## tetragonal Hf$_{2}$WB$_{2}$ (space group P4/mbm)
BEEF-vdW results
formation energy: -0.58 eV/atom

## Zr3PtSe8 (space group P-3m1)
HISS results
calculated smallest direct gap: 1.700 eV